Computed values

Hg₃VS₂F₆ (C2/m) / r2SCAN+U+rVV10 / E_f -1.85 eV per atom
YZrCo₂Zn (Imm2) / r²SCAN / E_f -0.19 eV per atom